Computed values

[r2SCAN] GaAlN2 [Pca21], (100) surface, 5.4 Å film: average nearest-neighbor distance = 1.807 Å, slab thickness between the outermost nuclei = 3.554 Å, closest atom–atom distance = 1.765 Å
[r2SCAN] Co2AlSi2 [P-3m1], (10-10) surface, 13.5 Å slab: average nearest-neighbor distance = 2.263 Å, slab thickness between the outermost nuclei = 12.25 Å, closest atom–atom distance = 2.243 Å
[r2SCAN] ZrIrAs [P-6m2], (11-20) surface, 8.7 Å slab: average nearest-neighbor distance = 2.571 Å, slab thickness between the outermost nuclei = 6.851 Å, closest atom–atom distance = 2.439 Å
[PBEsol] FeCoSi, (010) film, approximately 7 Å thick, with Rh on the outermost Co sites: average nearest-neighbor distance = 2.338 Å, height difference Δz between the highest and lowest atoms = 6.200 Å, d_NN between a substituted site and the rest of the film = 2.422 Å
[PBEsol] EuCrO3, (001) film, about 8 Å thick, with Se for the outermost O: average nearest-neighbor distance = 2.056 Å, height difference Δz between the highest and lowest atoms = 8.994 Å, d_NN between a substituted site and the rest of the film = 2.348 Å
[r2SCAN] TiNb2V [F-43m], (110) surface, 4.5 Å slab: average nearest-neighbor distance = 2.603 Å, slab thickness between the outermost nuclei = 2.211 Å, closest atom–atom distance = 2.574 Å
[PBEsol] PtPdTe4, (110) film, about 12 Å thick (on the ordered crystal's own axes), with Se for the outermost Te: average nearest-neighbor distance = 2.589 Å, height difference Δz between the highest and lowest atoms = 10.78 Å, d_NN between a substituted site and the rest of the film = 2.405 Å
[r2SCAN] Ti2V2Ir [I4/mmm], (110) surface, 8.6 Å film: average nearest-neighbor distance = 2.512 Å, slab thickness between the outermost nuclei = 6.603 Å, closest atom–atom distance = 2.376 Å
[r2SCAN] Co5Cu2 [R-3m], (11-20) surface, 3.7 Å slab: average nearest-neighbor distance = 2.325 Å, slab thickness between the outermost nuclei = 2.446 Å, closest atom–atom distance = 2.207 Å
[r2SCAN] YRu4Sn6 [I-42m], (001) surface, 9.8 Å slab: average nearest-neighbor distance = 2.668 Å, slab thickness between the outermost nuclei = 8.909 Å, closest atom–atom distance = 2.586 Å
[r2SCAN] Sc2NiCu6 [C2/m], (001) surface, 11.2 Å slab: average nearest-neighbor distance = 2.509 Å, slab thickness between the outermost nuclei = 9.515 Å, closest atom–atom distance = 2.454 Å
[PBEsol] NaAgN2O4 [Fdd2], (100) surface, 7.7 Å slab: average nearest-neighbor distance = 1.503 Å, slab thickness between the outermost nuclei = 6.579 Å, closest atom–atom distance = 1.249 Å